Simulation summary

triclinic CaBaGe4O10 (space group P1) by PBEsol -> softest optical mode frequency at q = 0 (negative if unstable) 74.42 cm-1, relative permittivity ε_r (electronic contribution, averaged over directions) 4.057, directionally averaged long-wavelength refractive index 2.014